AuFe6Pt (space group P4/mmm), neutral antisite gold on the iron sublattice (AuFe) (next to 8 Fe and 4 Pt), supercell size: 32 atoms, reference: pure elements; r2SCAN+rVV10 (remark: doubtful: it includes the strain energy of another functional's geometry); defect formation energy: 0.4 eV
Al2As2GaP (space group P3m1), neutral antisite arsenic on the gallium sublattice (AsGa), supercell size: 24 atoms, reference: pure elements; MACE-MPA-0 (machine-learned potential); defect formation energy: 1.6 eV